At the LC-ωPBE-D3(BJ)/SMD//B3LYP-D4 with no outer waters and a literature proton hydration energy level, the aqueous half-reaction [Sn(H2O)6]⁴⁺ + 2 e⁻ ⇌ [Sn(H2O)5]²⁺ + H2O (remark: the same calculation in ωB97M-V/SMD missed its lab check; the method's mean absolute error on like measurements is 0.44 V) shows an E°_red (vs. SHE) of 1.18 V.

According to LC-ωPBE-D3(BJ)/SMD//B3LYP-D4 with no outer waters and a literature proton hydration energy, the aqueous half-reaction [Ru(C2H3O2)(H2O)5]²⁺ + e⁻ ⇌ [Ru(C2H3O2)(H2O)5]⁺ (ligand, in any protonation state: acetate) (remark: the same calculation in ωB97M-V/SMD missed its lab check; the method's mean absolute error on like measurements is 0.44 V) has an E°_red (vs. SHE) of 0.31 V.

At the PBE0-D3(BJ)/SMD//B3LYP-D4 with 12 explicit outer waters level, the aqueous half-reaction [SnF3(OH)3]²⁻ + 2 H⁺ + 2 e⁻ ⇌ [SnF3(OH)]²⁻ + 2 H2O (remark: the method's mean absolute error on like measurements is 0.19 V) shows an E°_red (vs. SHE) of 0.14 V.

At the r²SCAN-D4/SMD//B3LYP-D4 with no outer waters and a literature proton hydration energy level, the aqueous half-reaction [MoO2Cl(OH)(H2O)2] + e⁻ ⇌ [MoOCl(OH)3(H2O)]⁻ (remark: the same calculation in ωB97M-V/SMD missed its lab check; the method's mean absolute error on like measurements is 0.26 V) shows an E°_red (vs. SHE) of -0.23 V.

At the ωB97M-V/C-PCM//B3LYP-D4 with no outer waters and a literature proton hydration energy level, the aqueous half-reaction [Ce(HO2)2(H2O)5]²⁺ + e⁻ ⇌ [Ce(HO2)2(H2O)5]⁺ (ligand, in any protonation state: peroxide) (remark: the same calculation in ωB97M-V/SMD missed its lab check) shows an E°_red (vs. SHE) of 1.57 V.

According to ωB97M-V/SMD//B3LYP-D4 with no outer waters and a literature proton hydration energy, the aqueous half-reaction [Cu(CH4N2O)(H2O)5]²⁺ + e⁻ ⇌ [Cu(CH4N2O)(H2O)2]⁺ + 3 H2O (ligand, in any protonation state: urea) (remark: this method missed its lab check; the method's mean absolute error on like measurements is 0.49 V) has an E°_red (vs. SHE) of 0.68 V.

According to ωB97M-V/SMD//B3LYP-D4 with 12 explicit outer waters, the aqueous half-reaction [MoF3(OH)(H2O)2] + e⁻ ⇌ [MoF3(OH)(H2O)2]⁻ (remark: the method's mean absolute error on like measurements is 0.19 V) has an E°_red (vs. SHE) of 0.02 V.

At the ωB97M-V/SMD//B3LYP-D4 with no outer waters and a literature proton hydration energy level, the aqueous half-reaction [Mn(NH3)2(H2O)4]³⁺ + e⁻ ⇌ [Mn(NH3)2(H2O)4]²⁺ (remark: this method missed its lab check; the method's mean absolute error on like measurements is 0.49 V) shows an E°_red (vs. SHE) of 1.93 V.

At the ωB97M-V/C-PCM//B3LYP-D4 with no outer waters level, the aqueous half-reaction [MoOF5]⁻ + H⁺ + e⁻ ⇌ [MoF5(OH)]⁻ (remark: the same calculation in ωB97M-V/SMD missed its lab check) shows an E°_red (vs. SHE) of 0.26 V.

According to ωB97M-V/SMD//B3LYP-D4 with 12 explicit outer waters, the aqueous half-reaction [MoF5(H2O)] + e⁻ ⇌ [MoF5(H2O)]⁻ (remark: the method's mean absolute error on like measurements is 0.19 V) has an E°_red (vs. SHE) of 1.12 V.

At the ωB97M-V/C-PCM//B3LYP-D4 with no outer waters level, the aqueous half-reaction [CrO2Cl(OH)] + 2 H2O + 3 H⁺ + 3 e⁻ ⇌ [CrCl(OH)2(H2O)3] (remark: the same calculation in ωB97M-V/SMD missed its lab check) shows an E°_red (vs. SHE) of 1.50 V.

At the LC-ωPBE-D3(BJ)/SMD//B3LYP-D4 with no outer waters and a literature proton hydration energy level, the aqueous half-reaction [CoF4(H2O)2]⁻ + e⁻ ⇌ [CoF4]²⁻ + 2 H2O (remark: the same calculation in ωB97M-V/SMD missed its lab check; the method's mean absolute error on like measurements is 0.44 V) shows an E°_red (vs. SHE) of 1.45 V.

At the ωB97M-V/C-PCM//B3LYP-D4 with no outer waters level, the aqueous half-reaction [MoOCl2(H2O)3] + H⁺ + e⁻ ⇌ [MoCl2(OH)(H2O)3] (remark: the same calculation in ωB97M-V/SMD missed its lab check) shows an E°_red (vs. SHE) of -0.05 V.

At the r²SCAN-D4/SMD//B3LYP-D4 with no outer waters level, the aqueous half-reaction [CrO3(OH)]⁻ + 2 H2O + 3 H⁺ + 3 e⁻ ⇌ [Cr(OH)4(H2O)2]⁻ (remark: the same calculation in ωB97M-V/SMD missed its lab check; the method's mean absolute error on like measurements is 0.26 V) shows an E°_red (vs. SHE) of 0.34 V.

According to r²SCAN-D4/SMD//B3LYP-D4 with no outer waters, the aqueous half-reaction [MoF(OH)4(H2O)]⁻ + H⁺ + e⁻ ⇌ [MoF(OH)3(H2O)2]⁻ (remark: the same calculation in ωB97M-V/SMD missed its lab check; the method's mean absolute error on like measurements is 0.26 V) has an E°_red (vs. SHE) of -0.89 V.

According to LC-ωPBE-D3(BJ)/SMD//B3LYP-D4 with no outer waters, the aqueous half-reaction [CrO2F3]⁻ + H2O + 3 H⁺ + 3 e⁻ ⇌ [CrF3(OH)(H2O)2]⁻ (remark: the same calculation in ωB97M-V/SMD missed its lab check; the method's mean absolute error on like measurements is 0.44 V) has an E°_red (vs. SHE) of 1.58 V.

According to PBE0-D3(BJ)/SMD//B3LYP-D4 with 12 explicit outer waters, the half-reaction [WO2(OH)(H2O)3]⁺(aq) + H⁺(aq) + e⁻ → [WO(OH)2(H2O)3]⁺(aq) (remark: the method's mean absolute error on like measurements is 0.19 V) has an E°_red (vs. SHE) of -0.43 V.

At the PBE0-D3(BJ)/SMD//B3LYP-D4 with no outer waters and a literature proton hydration energy level, the aqueous half-reaction [CuBr(H2O)4]⁺ + e⁻ ⇌ [CuBr(H2O)3] + H2O (remark: the same calculation in ωB97M-V/SMD missed its lab check; the method's mean absolute error on like measurements is 0.38 V) shows an E°_red (vs. SHE) of 0.56 V.

At the PBE0-D3(BJ)/SMD//B3LYP-D4 with no outer waters level, the aqueous half-reaction [CrO2F2] + 2 H2O + 3 H⁺ + 3 e⁻ ⇌ [CrF2(OH)(H2O)3] (remark: the same calculation in ωB97M-V/SMD missed its lab check; the method's mean absolute error on like measurements is 0.38 V) shows an E°_red (vs. SHE) of 1.55 V.

At the ωB97M-V/SMD//B3LYP-D4 with 12 explicit outer waters level, the aqueous half-reaction [MoOF2(OH)2]⁻ + H2O + H⁺ + e⁻ ⇌ [MoF2(OH)3(H2O)]⁻ (remark: the method's mean absolute error on like measurements is 0.19 V) shows an E°_red (vs. SHE) of -0.12 V.

According to PBE0-D3(BJ)/SMD//B3LYP-D4 with 12 explicit outer waters, the aqueous half-reaction [MnCl3(H2O)3] + e⁻ ⇌ [MnCl3(H2O)2]⁻ + H2O (remark: the method's mean absolute error on like measurements is 0.19 V) has an E°_red (vs. SHE) of 1.43 V.

At the r²SCAN-D4/SMD//B3LYP-D4 with 12 explicit outer waters level, the aqueous half-reaction [RuF(OH)3(H2O)2] + H⁺ + e⁻ ⇌ [RuF(OH)2(H2O)3] (remark: the method's mean absolute error on like measurements is 0.30 V) shows an E°_red (vs. SHE) of 0.30 V.

At the PBE0-D3(BJ)/SMD//B3LYP-D4 with 12 explicit outer waters level, the aqueous half-reaction [Cu(C2H3N3)(H2O)5]²⁺ + e⁻ ⇌ [Cu(C2H3N3)(H2O)2]⁺ + 3 H2O (ligand, in any protonation state: 1,2,4-triazole) (remark: the method's mean absolute error on like measurements is 0.19 V; a structure keeps a stray imaginary mode) shows an E°_red (vs. SHE) of 0.43 V.

According to PBE0-D3(BJ)/SMD//B3LYP-D4 with no outer waters, the aqueous half-reaction [TiO(OH)3]⁻ + H2O + H⁺ + e⁻ ⇌ [Ti(OH)4(H2O)]⁻ (remark: the same calculation in ωB97M-V/SMD missed its lab check; the method's mean absolute error on like measurements is 0.38 V) has an E°_red (vs. SHE) of -0.96 V.